Relaxed structures from a DFT study of the aqueous cleavage of the Hf-N bond of Hf(NH2)3-NHHf(NH2)3 (a cluster model of a nitrogen-rich nitride of Hf) by water; 3 further explicit waters, hydrolysis

They can include metastable forms and fragments. Learned potentials proposed many of the starting structures.

A reactant or product on its own (7 H, 1 Hf, 3 N and 1 O atoms, singlet), relaxed in B3LYP-D4 in a continuum of water:
12
pbc="F F F"
N -0.069 0.141 -1.985
Hf 0.111 -0.259 0.035
N 1.545 1.008 0.806
N -1.675 0.274 0.918
O 0.665 -2.162 0.356
H 0.507 -0.284 -2.713
H -0.773 0.729 -2.431
H 2.053 0.827 1.674
H 1.932 1.847 0.373
H -2.551 -0.227 0.754
H -1.847 1.013 1.6
H 0.103 -2.906 0.613
